DFT results

indium fluoride InF₂ [Fm3̄m, #225] by r²SCAN+rVV10 -> spin polarization of the current (negative for minority spin) 0.00 %, rms Fermi velocity 4.38 10⁵ m/s, minimum plasma frequency over all directions 3.79 eV, ρ × λ 15.7 10⁻¹⁶ Ω m², minimum ρλ over the transport axes 15.7 10⁻¹⁶ Ω m², ρλ along the worst axis 15.7 10⁻¹⁶ Ω m²